HSE06 run on α-Al2O3, calcium-magnesium pair (Ca_Al–Mg_Al) (remark: the host may rearrange around Ca_Al–Mg_Al(+2)) finished: magnetic moment (q = +2) = 2 Bohr magnetons
r²SCAN run on Zr4GeN2 (space group Cmcm, No. 63) finished: atomic volume = 15.6 Å3/atom
r²SCAN run on Cu1.5Co0.5MnSn (space group Fm-3m, No. 225), random alloy finished: E_form = -0.03 eV/atom
DD-RSH-CAM run on Cs3B6H12Se4Br (space group P63mc, No. 186), nitrogen substitutional on selenium (N_Se), crystallographic site 6c, frac. coords. [0.23, 0.77, 0.6] finished: (+1/0) thermodynamic transition level above the valence band edge = 0.98 eV, (+1/0) thermodynamic transition level below the conduction band edge = 6.15 eV, (0/-1) thermodynamic transition level above the valence band edge = 3.40 eV, (0/-1) thermodynamic transition level below the conduction band edge = 3.73 eV
r²SCAN run on Ni2GaO4 (space group Fd-3m), (111) surface, ending in half a plane of Ni over Ga finished: specific surface energy = 1.79 J/m2
r²SCAN with HSE06 band edges run on ScAlTeO6 (space group P-31c), N on O's site, in the growth that favours it most finished: midgap formation energy = 4.20 eV
HSE06 run on SrRuF6 (space group P-1, No. 2), (01-1) slab, outermost layer F, subsurface F, F and SrRu, from the bulk band edges finished: CBM depth below vacuum = 5.81 eV
r²SCAN+U run on CuNiO2 (space group C2/m, No. 12), (110) slab, outermost layer O, subsurface CuNi finished: specific surface energy = 1.78 J/m2